DFT results

Q: What does DFT-r2SCAN give for the (101) surface of beta-MoGe2 (space group I4/mmm) (9.3 Å film)?
A: The electronic DOS in a window of about ±0.2 eV centered on the Fermi energy is 0.521 states/eV per atom.